Formula  System  Theory  Remark  Result
amorphous In-Ga-Zn oxide (In:Ga:Zn = 2:1:1)  In atom (neighbours O at 2.07, 2.09, 2.12, 2.15, 2.33 and 2.39 Å; nearest metal In at 3.33 Å; 2.85 Å from the defect) at interstitial H (charge +1; as a hydroxyl; nearest metals In at 2.6 Å, In at 2.8 Å, In at 2.8 Å, In at 3.0 Å and Ga at 3.1 Å)  HSE06 on r2SCAN geometries  such values missed their lab check, which had only other elements; a learned potential made the glass  quadrupole coupling constant C_Q of ¹¹⁵In 306 MHz; η (EFG) 0.12
non-crystalline InGaZnO₄  In atom (bonded to 6 O; 2.54 Å from the defect) at interstitial H (charge -1; as a hydroxyl; nearest metals Zn at 2.1 Å, Ga at 2.4 Å, In at 2.5 Å, Zn at 2.6 Å and Zn at 2.7 Å)  r2SCAN  such values missed their lab check, which had only other elements; a learned potential made the glass; metals trap two of the electrons, and in HSE06 such forms are almost never as stable as charge +1; includes a lasting rearrangement of the glass  quadrupole coupling constant C_Q of ¹¹⁵In -260 MHz; η (EFG) 0.37
amorphous mixed oxide of indium, gallium and zinc in the atomic proportions 2:1:2  In atom (bonded to 6 O; 2.77 Å from the defect) at interstitial H (charge +1; as a hydroxyl; nearest metals In at 2.6 Å, Zn at 2.7 Å, In at 2.7 Å, In at 2.7 Å and In at 2.8 Å)  r2SCAN  such values missed their lab check, which had only other elements; a learned potential made the glass  quadrupole coupling constant C_Q of ¹¹⁵In 190 MHz; η (EFG) 0.84
amorphous indium gallium oxide with an atomic In:Ga ratio of 1:1  In atom (bonded to 5 O and 1 H; to 6 O without the defect; 2.21 Å from the defect) at an O vacancy holding two H (charge 0; as two H on metals; the missing O was bonded to 2 In and 1 Ga; nearest metals Ga at 1.9 Å, In at 2.1 Å, In at 2.2 Å, Ga at 3.6 Å and In at 3.7 Å)  r2SCAN  such values missed their lab check, which had only other elements; a learned potential made the glass  quadrupole coupling constant C_Q of ¹¹⁵In 115 MHz; η (EFG) 0.63
amorphous mixed oxide of indium, gallium and zinc in the atomic proportions 3:1:1  In atom (bonded to 5 O; 2.63 Å from the defect) at interstitial H (charge +1; as a hydroxyl; nearest metals In at 2.6 Å, In at 2.7 Å, Zn at 2.9 Å, In at 2.9 Å and In at 3.1 Å)  LAK on r2SCAN geometries  such values missed their lab check, which had only other elements; a learned potential made the glass; the sign means little, as η is near 1  quadrupole coupling constant C_Q of ¹¹⁵In 210 MHz
amorphous indium zinc oxide with an atomic In:Zn ratio of 5:1  In atom (bonded to 6 O; 3.56 Å from the defect) at interstitial H (charge -1; as a hydroxyl; nearest metals In at 2.7 Å, In at 2.8 Å, In at 2.8 Å, In at 2.8 Å and In at 2.9 Å)  LAK on r2SCAN geometries  such values missed their lab check, which had only other elements; a learned potential made the glass; metals trap two of the electrons, and in HSE06 such forms are almost never as stable as charge +1; includes a lasting rearrangement of the glass  quadrupole coupling constant C_Q of ¹¹⁵In 265 MHz
amorphous In-Ga-Zn oxide (In:Ga:Zn = 4:2:3)  In atom (bonded to 5 O; 3.98 Å from the defect) at interstitial H (charge +1; as a hydroxyl; nearest metals Ga at 2.3 Å, Zn at 2.4 Å, Ga at 2.8 Å, In at 3.1 Å and Zn at 3.2 Å)  LAK on r2SCAN geometries  such values missed their lab check, which had only other elements; a learned potential made the glass  quadrupole coupling constant C_Q of ¹¹⁵In 158 MHz
amorphous mixed oxide of indium, gallium and zinc in the atomic proportions 3:2:1  In atom (bonded to 5 O; 3.69 Å from the defect) at interstitial H (charge -1; as H on metal; nearest metals Ga at 1.6 Å, In at 2.5 Å, In at 2.7 Å, Ga at 3.2 Å and Ga at 3.3 Å)  r2SCAN  such values missed their lab check, which had only other elements; a learned potential made the glass; usually not the lowest form at this charge; includes a lasting rearrangement of the glass  quadrupole coupling constant C_Q of ¹¹⁵In 77 MHz; η (EFG) 0.41
amorphous mixed oxide of indium, gallium and zinc in the atomic proportions 3:1:2  In atom (bonded to 5 O; to 6 O without the defect; 2.63 Å from the defect) at an O vacancy (charge 0; the missing O was bonded to 1 In, 1 Ga and 2 Zn; nearest metals Ga at 1.7 Å, Zn at 1.8 Å, Zn at 1.9 Å, In at 2.6 Å and Ga at 3.3 Å)  LAK on r2SCAN geometries  such values missed their lab check, which had only other elements; a learned potential made the glass  quadrupole coupling constant C_Q of ¹¹⁵In 211 MHz
non-crystalline In₂O₃  In atom (bonded to 6 O; 3.71 Å from the defect) at interstitial H (charge -1; as H on metal; nearest metals In at 1.8 Å, In at 2.0 Å, In at 2.2 Å, In at 3.0 Å and In at 3.4 Å)  r2SCAN  such values missed their lab check, which had only other elements; a learned potential made the glass; usually not the lowest form at this charge; includes a lasting rearrangement of the glass  quadrupole coupling constant C_Q of ¹¹⁵In 120 MHz; η (EFG) 0.36
amorphous In-Ga-Zn oxide (In:Ga:Zn = 4:1:1)  In atom (bonded to 6 O; 3.42 Å from the defect) at an O vacancy (charge +2; the missing O was bonded to 2 In and 2 Zn; nearest metals In at 2.0 Å, Zn at 2.4 Å, In at 2.7 Å, Zn at 2.8 Å and In at 3.4 Å)  LAK on r2SCAN geometries  such values missed their lab check, which had only other elements; a learned potential made the glass; includes a lasting rearrangement of the glass  quadrupole coupling constant C_Q of ¹¹⁵In 207 MHz
amorphous mixed oxide of indium, gallium and zinc in the atomic proportions 2:2:1  In atom (bonded to 5 O; 3.14 Å from the defect) at interstitial H (charge -1; as H on metal; nearest metals In at 1.8 Å, In at 2.0 Å, Ga at 2.8 Å, In at 3.1 Å and Zn at 3.2 Å)  LAK on r2SCAN geometries  such values missed their lab check, which had only other elements; a learned potential made the glass; usually not the lowest form at this charge  quadrupole coupling constant C_Q of ¹¹⁵In 315 MHz
amorphous mixed oxide of indium, gallium and zinc in the atomic proportions 5:1:6  In atom (bonded to 6 O at 2.14 to 2.34 Å), defect-free, melt-quenched sample 3  LAK on r2SCAN geometries  such values missed their lab check, which had only other elements; a learned potential made the glass  quadrupole coupling constant C_Q of ¹¹⁵In -43 MHz
amorphous In-Zn oxide (In:Zn = 1:1)  In atom (bonded to 6 O; 3.56 Å from the defect) at interstitial H (charge +1; as a hydroxyl; nearest metals Zn at 2.5 Å, In at 2.6 Å, In at 2.6 Å, Zn at 2.6 Å and Zn at 2.9 Å)  r2SCAN  such values missed their lab check, which had only other elements; a learned potential made the glass; includes a lasting rearrangement of the glass; the sign means little, as η is near 1  quadrupole coupling constant C_Q of ¹¹⁵In -176 MHz; η (EFG) 0.96
amorphous indium gallium oxide with an atomic In:Ga ratio of 3:1  In atom (with a share of the trapped electrons; neighbours O at 2.15, 2.18, 2.19 and 2.20 Å; nearest metal In at 2.97 Å; 2.79 Å from the defect) at interstitial H (charge -1; as a hydroxyl; nearest metals In at 2.5 Å, In at 2.7 Å, In at 2.7 Å, In at 2.7 Å and In at 2.8 Å)  r2SCAN  such values missed their lab check, which had only other elements; a learned potential made the glass; it may ionize in a larger cell; metals trap two of the electrons, and in HSE06 such forms are almost never as stable as charge +1  quadrupole coupling constant C_Q of ¹¹⁵In 250 MHz; η (EFG) 0.29
amorphous In-Ga-Zn oxide (In:Ga:Zn = 10:1:1)  In atom (bonded to 5 O at 2.07 to 2.17 Å) (the higher in coupling of 2 such), defect-free, quenched sample 2  HSE06 on r2SCAN geometries  such values missed their lab check, which had only other elements; a learned potential made the glass  quadrupole coupling constant C_Q of ¹¹⁵In 255 MHz